DFT results

tetragonal NbRuIr$_{2}$ (P4/mmm), neutral $\mathrm{Vac_{Ir}}$ center, 32-atom cell, μ$_{i}$ = μ$_{i}$(pure element)
functional: DFT (LDA)
remark: doubtful: it includes the strain energy of another functional's geometry
E$_{form}$: 3.73 eV

Sc5Ir4Pd (P4/mmm), (110) surface, 8.9 Å film
functional: BEEF-vdW
calculated VBM–CBM gap: 0.00 eV

hexagonal Zr$_{3}$O (P6$_{3}$22), $\mathrm{Zn_{Zr}}$ center, on 1 of 18 sublattice sites
functional: DFT (LDA)
remark: doubtful: it includes the strain energy of another functional's geometry
ΔE$_{sub}$: 1.04 eV

CaGa2SiN4 (I-42m), (100) surface, 12.3 Å film
functional: DFT (LDA)
VBM depth below vacuum: 5.60 eV

orthorhombic disilicon dinitride oxide (Cmc2$_{1}$), $\mathrm{W_{Si}}$ center, on 1 of 24 sublattice sites
functional: vdW-DF2
calculated gap between the highest occupied and lowest unoccupied levels: 0.892 eV

(101) tetragonal TiAu$_{2}$ surface (I4/mmm), thickness t = 15.8 Å
functional: vdW-DF2
net spin moment: 0.19 μ_B/atom

cubic PdAl (P2$_{1}$3), $\mathrm{Fe_{Al}}$ center, on 1 of 16 sublattice sites
functional: DFT-PBEsol
DOS near E$_{F}$ (about ±0.4 eV): 0.332 states/eV per atom
spin polarization near the Fermi level: -6.99 %
total spin magnetic moment of the cell: 3.808 Bohr magnetons
highest spin magnetic moment among all atomic sites: 3.168 Bohr magnetons

(010) double perovskite LiLa$_{2}$SbO$_{6}$ surface, thickness t = 5.7 Å
functional: DFT-r2SCAN
surface energy γ: 1.24 J/m2

orthorhombic discandium trisulfide (Fddd)
functional: MACE-MPA-0 (machine-learned potential)
cell volume per atom: 21.4 Å^3/atom

trigonal Nb$_{5}$V$_{3}$C$_{3}$N$_{5}$ (P3m1)
functional: PET-OMAD-S (machine-learned potential)
Voigt–Reuss–Hill shear modulus: 181.9 GPa
Hill-averaged Young's modulus: 452.3 GPa
second-order elastic constant C$_{11}$: 513.4 GPa
second-order elastic constant C$_{12}$: 161.6 GPa
second-order elastic constant C$_{13}$: 155.2 GPa
second-order elastic constant C$_{33}$: 689.0 GPa

(010) tetragonal Hf$_{2}$RuPdBi$_{2}$ surface (I-42d), thickness t = 4.5 Å
functional: PET-OMat-S (machine-learned potential)
surface energy γ: 1.07 J/m2

RbKAuP (Ama2), S substituting for P, 1 in 8
functional: DFT (LDA)
remark: doubtful: it includes the strain energy of another functional's geometry
ΔE$_{sub}$: -0.54 eV